crystal	system	theory	remark	result
amorphous SiO₂ with 4.1 Si-CH₃ groups/nm²	O atom (in a molecule with no bond to the surface; bonded to C and Hf) of intact adsorbed Hf(MeCp)2Me(OMe), adsorption density 0.69 nm⁻²	r²SCAN ΔSCF on r²SCAN+rVV10 geometries	not checked against measurements; one small patch, and a learned potential made the glass	core-level O 1s binding-energy shift (relative to O bonded to C and Hf in gaseous Hf(MeCp)2Me(OMe)) -0.94 eV; initial-state part of the O 1s shift (relative to O bonded to C and Hf in gaseous Hf(MeCp)2Me(OMe)) -0.20 eV; final-state (screening) part of the O 1s shift (relative to O bonded to C and Hf in gaseous Hf(MeCp)2Me(OMe)) -0.74 eV
Ga₂O₃ (amorphous)	O atom (of a hydroxyl; neighbours Ga at 1.86 Å (which has 4 O), Ga at 1.95 Å (5 O); H at 1.009 Å; 1.01 Å from the defect) at an O vacancy holding two H (charge +2; as one H on metal and a hydroxyl; the missing O was bonded to 3 Ga; nearest metals Ga at 1.7 Å, Ga at 2.1 Å, Ga at 2.9 Å, Ga at 3.3 Å and Ga at 3.4 Å)	r²SCAN ΔSCF	a learned potential made the glass; without the cell's charged background, about 0.2 eV higher per unit of positive charge	core-electron binding energy shift ΔCEBE of O 1s from the O mean in the defect-free film 1.39 eV